DFT results

DFT (r2SCAN) predicts that YZrRu4 [F-43m] has an average Y Bader charge of 1.62 e, an average Zr Bader charge of 1.57 e and an average Ru Bader charge of -0.80 e.
DFT (r2SCAN) predicts that CaMg5Sn2 [Immm] has an average Ca Bader charge of 1.39 e and an average Sn Bader charge of -3.14 e.
DFT (r2SCAN) gives Zr2FePtBi2 [I-42d] an average Zr Bader charge of 1.53 e, an average Fe Bader charge of -0.81 e, an average Pt Bader charge of -1.59 e and an average Bi Bader charge of -0.33 e.
DFT (r2SCAN) predicts that MgZr2Zn3 [P4/mmm] has an average Mg Bader charge of 1.53 e, an average Zr Bader charge of 1.04 e and an average Zn Bader charge of -1.20 e.
DFT (r2SCAN) gives Ba2ZnAl4Si3 [P-4m2] an average Ba Bader charge of 1.18 e, an average Zn Bader charge of -0.88 e, an average Al Bader charge of 1.18 e and an average Si Bader charge of -2.07 e.
DFT (r2SCAN) gives tetragonal Ag$_{2}$Ca$_{5}$Sb [I4/mcm] an average Ca Bader charge of 1.27 e, an average Ag Bader charge of -1.97 e and an average Sb Bader charge of -2.40 e.
DFT (r2SCAN) gives rhombohedral Co$_{4}$MgZr$_{3}$ [R$\bar{3}$m] an average Mg Bader charge of 1.55 e, an average Zr Bader charge of 1.37 e and an average Co Bader charge of -1.41 e.
r²SCAN+rVV10 predicts that C7H13BF3N [P21/m] has an average C Bader charge of 0.13 e, an average H Bader charge of 0.04 e, an average B Bader charge of 2.46 e, an average N Bader charge of -1.25 e and an average F Bader charge of -0.86 e.
DFT (r2SCAN) predicts that tetragonal BaLi$_{2}$S$_{2}$ [I4/mmm] has an average Li Bader charge of 0.87 e, an average Ba Bader charge of 1.49 e and an average S Bader charge of -1.61 e.
DFT (r2SCAN) predicts that BaSm2Sc2O7 [P42/mnm] has an average Ba Bader charge of 1.54 e, an average Sm Bader charge of 2.16 e, an average Sc Bader charge of 2.06 e and an average O Bader charge of -1.42 e.
r²SCAN+rVV10 gives orthorhombic Cd$_{3}$Cs$_{2}$Te$_{4}$ [Ibam] an average Cs Bader charge of 0.79 e, an average Cd Bader charge of 0.58 e and an average Te Bader charge of -0.83 e.
r²SCAN+rVV10 gives monoclinic Se$_{6}$Sn$_{5}$Sr [C2/m] an average Sr Bader charge of 1.48 e, an average Sn Bader charge of 0.92 e and an average Se Bader charge of -1.01 e.